{"formula": "Zr4IrZn", "sg": "I422, no. 97", "xc": "r²SCAN", "average Bader charge of Zr [e]": 0.84, "average Bader charge of Ir [e]": -2.25, "average Bader charge of Zn [e]": -1.10}
{"formula": "SrAg2SnSe3S", "sg": "P1, no. 1", "xc": "r2SCAN+rVV10", "average Bader charge of Ag [e]": 0.31, "average Bader charge of Sr [e]": 1.58, "average Bader charge of Sn [e]": 1.35, "average Bader charge of Se [e]": -0.86, "average Bader charge of S [e]": -0.98}
{"formula": "RbCdI3·H2O", "sg": "Cc, no. 9", "xc": "r2SCAN+rVV10", "average Bader charge of Rb [e]": 0.86, "average Bader charge of Cd [e]": 0.80, "average Bader charge of O [e]": -1.22, "average Bader charge of H [e]": 0.59, "average Bader charge of I [e]": -0.54}
{"formula": "Ta4CoP", "sg": "P4/mcc", "xc": "r²SCAN", "average Bader charge of Ta [e]": 0.71, "average Bader charge of Co [e]": -1.38, "average Bader charge of P [e]": -1.46}
{"formula": "Ti3Ir2Pt", "sg": "Cmmm, no. 65", "xc": "r²SCAN", "average Bader charge of Ti [e]": 1.49, "average Bader charge of Ir [e]": -1.48, "average Bader charge of Pt [e]": -1.52}
{"formula": "SrMoO3", "sg": "C2/m", "xc": "r2SCAN+U", "average Bader charge of Sr [e]": 1.63, "average Bader charge of Mo [e]": 2.33, "average Bader charge of O [e]": -1.32}
{"formula": "Cs2TlPu3O12", "sg": "C2/m", "xc": "r2SCAN+U", "average Bader charge of Cs [e]": 0.92, "average Bader charge of Tl [e]": 1.61, "average Bader charge of Pu [e]": 2.75, "average Bader charge of O [e]": -0.97}
{"formula": "ScZrRuZn", "sg": "P4mm", "xc": "r²SCAN", "average Bader charge of Sc [e]": 1.50, "average Bader charge of Zr [e]": 1.42, "average Bader charge of Ru [e]": -1.79, "average Bader charge of Zn [e]": -1.14}
{"formula": "CsK2CeBr8", "sg": "P2/m, no. 10", "xc": "r2SCAN+rVV10", "average Bader charge of Cs [e]": 0.87, "average Bader charge of K [e]": 0.86, "average Bader charge of Ce [e]": 2.03, "average Bader charge of Br [e]": -0.58}
{"formula": "RbIn2NpCl6", "sg": "R3, no. 146", "xc": "r2SCAN+U", "average Bader charge of Rb [e]": 0.88, "average Bader charge of In [e]": 0.80, "average Bader charge of Np [e]": 2.10, "average Bader charge of Cl [e]": -0.76}
{"formula": "C24H38N4NiO4P2S4", "sg": "P-1, no. 2", "xc": "r2SCAN+rVV10", "average Bader charge of N [e]": -1.07, "average Bader charge of H [e]": 0.04, "average Bader charge of Ni [e]": 1.02, "average Bader charge of C [e]": 0.21, "average Bader charge of P [e]": 2.88, "average Bader charge of O [e]": -1.36}
{"formula": "scheelite-type lead molybdate", "xc": "r²SCAN", "average Bader charge of Pb [e]": 1.56, "average Bader charge of Mo [e]": 2.73, "average Bader charge of O [e]": -1.07}
{"formula": "γ-Hf(H2PO4)(PO4)·2H2O", "xc": "r2SCAN+rVV10", "average Bader charge of Hf [e]": 2.86, "average Bader charge of H [e]": 0.64, "average Bader charge of P [e]": 3.91, "average Bader charge of O [e]": -1.45}
{"formula": "C10H10O2S2", "sg": "P21, no. 4", "xc": "r2SCAN+rVV10", "average Bader charge of C [e]": -0.09, "average Bader charge of H [e]": 0.08, "average Bader charge of O [e]": -1.39, "average Bader charge of S [e]": 1.44}
{"formula": "uranium oxytelluride", "sg": "P4/nmm, no. 129", "xc": "r²SCAN", "average Bader charge of U [e]": 2.18, "average Bader charge of O [e]": -1.31, "average Bader charge of Te [e]": -0.87}
{"formula": "Na2YNpTe4", "sg": "P2/m, no. 10", "xc": "r2SCAN+rVV10", "average Bader charge of Na [e]": 0.86, "average Bader charge of Y [e]": 1.88, "average Bader charge of Np [e]": 1.67, "average Bader charge of Te [e]": -1.32}
{"formula": "Ce4NbO10", "sg": "R-3m, no. 166", "xc": "r2SCAN+U", "average Bader charge of Ce [e]": 2.38, "average Bader charge of Nb [e]": 2.84, "average Bader charge of O [e]": -1.24}
{"formula": "Hf6VIr5", "sg": "Cmmm, no. 65", "xc": "r²SCAN", "average Bader charge of Hf [e]": 1.59, "average Bader charge of V [e]": 0.01, "average Bader charge of Ir [e]": -1.91}
{"formula": "NiMoO4·H2O", "sg": "C2/c, no. 15", "xc": "r2SCAN+U", "average Bader charge of Ni [e]": 1.42, "average Bader charge of Mo [e]": 2.77, "average Bader charge of O [e]": -1.10, "average Bader charge of H [e]": 0.64}
{"formula": "Rh2SnTe", "sg": "P21/c, no. 14", "xc": "r²SCAN", "average Bader charge of Rh [e]": -0.43, "average Bader charge of Sn [e]": 0.67, "average Bader charge of Te [e]": 0.19}
{"formula": "germanium dioxide", "sg": "I-4m2, no. 119", "xc": "r²SCAN", "average Bader charge of Ge [e]": 2.55, "average Bader charge of O [e]": -1.27}
{"formula": "Cs2RbKBr4", "sg": "P2/m", "xc": "r2SCAN+rVV10", "average Bader charge of Cs [e]": 0.83, "average Bader charge of Rb [e]": 0.84, "average Bader charge of K [e]": 0.85, "average Bader charge of Br [e]": -0.84}
{"formula": "NaYbAsS4", "sg": "Ama2, no. 40", "xc": "r²SCAN", "average Bader charge of Na [e]": 0.87, "average Bader charge of Yb [e]": 1.64, "average Bader charge of As [e]": 1.11, "average Bader charge of S [e]": -0.91}
{"formula": "CoIn2IO8", "sg": "Cmmm, no. 65", "xc": "r²SCAN", "average Bader charge of Co [e]": 1.71, "average Bader charge of In [e]": 2.05, "average Bader charge of I [e]": 3.66, "average Bader charge of O [e]": -1.18}
{"formula": "C15H11Cl2N3O2S", "sg": "P-1, no. 2", "xc": "r2SCAN+rVV10", "average Bader charge of C [e]": 0.25, "average Bader charge of H [e]": 0.21, "average Bader charge of O [e]": -1.21, "average Bader charge of N [e]": -1.02, "average Bader charge of S [e]": -0.03, "average Bader charge of Cl [e]": -0.25}
{"formula": "Rh3InSnS2", "sg": "R-3m, no. 166", "xc": "r²SCAN", "average Bader charge of Rh [e]": -0.19, "average Bader charge of In [e]": 0.88, "average Bader charge of Sn [e]": 0.83, "average Bader charge of S [e]": -0.57}
{"formula": "Rb2K3LiI6", "sg": "C2/m, no. 12", "xc": "r2SCAN+rVV10", "average Bader charge of Rb [e]": 0.81, "average Bader charge of K [e]": 0.83, "average Bader charge of Li [e]": 0.93, "average Bader charge of I [e]": -0.84}
{"formula": "Na3CmI6", "sg": "C2, no. 5", "xc": "r2SCAN+rVV10", "average Bader charge of Na [e]": 0.87, "⟨q_Bader⟩(Cm) [e]": 1.81, "average Bader charge of I [e]": -0.73}
{"formula": "TiMnSn", "sg": "P63/mmc, no. 194", "xc": "r²SCAN", "average Bader charge of Ti [e]": 1.01, "average Bader charge of Mn [e]": -0.01, "average Bader charge of Sn [e]": -1.01}
{"formula": "Ba2AlSe4", "sg": "P21/m, no. 11", "xc": "r2SCAN+rVV10", "average Bader charge of Ba [e]": 1.46, "average Bader charge of Al [e]": 2.20, "average Bader charge of Se [e]": -1.28}
{"formula": "KHgUBr6", "sg": "P-31c, no. 163", "xc": "r2SCAN+U", "average Bader charge of K [e]": 0.88, "average Bader charge of Hg [e]": 0.10, "average Bader charge of U [e]": 2.29, "average Bader charge of Br [e]": -0.54}
{"formula": "ytterbium selenite fluoride", "sg": "P21/c, no. 14", "xc": "r²SCAN", "average Bader charge of Yb [e]": 2.28, "average Bader charge of Se [e]": 2.12, "average Bader charge of O [e]": -1.20, "average Bader charge of F [e]": -0.79}